Calculated properties

CdZnSi2P4 [No. 82], Fe_{Si}
functional: the study of a defect (r2SCAN, against HSE06's band edges)
ΔE_f of the defect at midgap under optimal growth conditions for its formation: 1.54 eV

In3GaO6 [No. 206], Br_{i}
functional: the study of a defect (r2SCAN, against HSE06's band edges)
ΔE_f of the defect at midgap under optimal growth conditions for its formation: 5.15 eV
midgap interstitial formation energy E_form relative to the elemental phase: 4.07 eV

zinc silicate [No. 148], Sc_{Si}
functional: the study of a defect (r2SCAN, against HSE06's band edges, with one trapped carrier's self-interaction removed)
ΔE_f of the defect at midgap under optimal growth conditions for its formation: 2.56 eV

Bi7Ta3O18 [No. 1], Cu_{i}
functional: the study of a defect (r2SCAN, against HSE06's band edges)
ΔE_f of the defect at midgap under optimal growth conditions for its formation: 1.25 eV
formation energy of interstitial Cu at mid-gap, referenced to elemental Cu: 1.25 eV